Computed values

We ran r²SCAN on Sc2FeSnC in No. 123 and found that its bare plasma frequency ω_pl is 2.76 eV, its v_F,rms is 3.81 ×10⁵ m/s, its ρλ is 26.1 ×10⁻¹⁶ Ω m², its minimum plasma frequency is 2.59 eV, its largest intraband plasma frequency is 2.83 eV and its resistivity–mean free path product along the best axis is 24.0 ×10⁻¹⁶ Ω m².
When the 119Sn Mössbauer spectrum of Cu2SnGeAs4 in I-4 is calculated with r²SCAN, the Sn isomer shift δ (vs. CaSnO3 or SnO2) is 2.02 mm/s, the quadrupolar splitting for Sn is 0.06 mm/s, the V_zz(Sn) is -0.66 ×10²¹ V/m² and the EFG asymmetry parameter η at the Sn site is 0.00.
When Ba3Rh(BO3)3 in R-3 is calculated with r²SCAN, the average electron effective mass is 5.60 m₀.
We ran r²SCAN on CaRhSn in P4/nmm and found that its V_zz(Ca) is -0.59 ×10²¹ V/m², its EFG asymmetry parameter η at the Ca site is 0.00, its magnitude of the Ca quadrupole coupling constant is 0.582 MHz, its highest Ca NQR frequency is 0.125 MHz, its V_zz(Rh) is -0.74 ×10²¹ V/m² and its EFG asymmetry parameter η at the Rh site is 0.00.